First-principles data

* Al1 B2 Ga1 Sb4 in No. 25: AM05 volume per atom 23.2 Å³/atom
* Ge1 K4 Se2 Sn1 Te2 in No. 6: PBEsol+D3(BJ) (remark: doubtful: it includes the strain energy of another functional's geometry) formation energy -0.76 eV per atom
* wurtzite AlN in P63mc: r²SCAN lattice thermal conductivity at 300 K, averaged over x, y and z 328.6 W/m·K, κ_L along the c axis at 300 K 313.3 W/m·K, isotopically pure lattice thermal conductivity κ_pure at 300 K, averaged over x, y and z 329.0 W/m·K [expt.: thermal conductivity = 260 W/(m K) (wurtzite), thermal conductivity = 250 W/(m K) (ceramic)]
* Al1 N1 Ti2 in No. 194, ε_[1-100] = -1%, uniaxial: HSE calculated bandgap energy 0.00 eV [expt.: unstrained Al1 N1 Ti2 (MAX phase, P63/mmc): band gap = 0 eV (a metal, no gap)]
* Al3 Fe1 Ir2 in No. 123: BLYP net magnetization 0.00 μB per atom
* MnAl2S2Se2 in P1: r²SCAN highest Gamma-point phonon wavenumber of the calculated cell 427.5 1/cm, maximum local spin moment 4.386 μ_B
* Nb1 Ni2 Rh1 in No. 123: HSE Debye temperature derived from elastic moduli 490.1 K
* Ba1 Ca1 Sr2 Te4 in No. 10: r²SCAN formation energy -2.01 eV per atom
* Sn2SiGeSe6 in R3: DFT-LDA formation energy -0.18 eV per atom
* As4 B2 In3 Sb1 in No. 160: LAK (remark: doubtful) density of states N(E) averaged over approximately E_F ± 0.2 eV 0.043 states/eV per atom
* Ir2Cu3Al3 in P-62m: GGA-PBEsol volume per atom 13.7 Å³/atom
* beta-NaN3, R-3m starting geometry: PET-OMAD-S+D3(BJ) (machine-learned potential) volume per atom 14.0 Å³/atom
* ordered Ga0.625In0.375P in No. 156: GGA-PBEsol isotropic aggregate V_S 3.067 km/s, Debye temperature derived from elastic moduli 362.3 K
* Cu1 Zn2 in No. 129: r²SCAN density of states N(E) averaged over approximately E_F ± 0.2 eV 0.205 states/eV per atom
* AgZnSbO4 in I-4: GGA-PBEsol K_0 55 GPa
* chalcopyrite AgAlS2, at a pressure of 0.5 GPa: r2SCAN+D3(BJ) low-frequency dielectric constant 7.5